DFT results

crystal; symmetry; case; functional; remark; result
MoTe2; -; sheet, +1.6% uniaxial strain in its plane, at right angles to a shortest lattice vector; LDA; -; ionisation energy 5.13 eV
L10 MgIn; -; under biaxial strain of +1% in the (110) plane; AM05; -; "N(E) within ~0.2 eV of EF 0.398 states/eV per atom; Fermi velocity averaged over the Fermi surface 12.98 10⁵ m/s; ΔE vs. the undeformed cell 1.414 meV atom⁻¹; mean in-plane normal stress in the tension-positive convention 0.943 GPa"
spinel Mg2VO4; -; FM state; PBE+U; doubtful; spin polarization near EF 100 %
Ge4Si3; R3m, No. 160; under biaxial strain of -1.2% in the (0001) plane; GFN1-xTB (tight binding); -; computed energy band gap 0.18 eV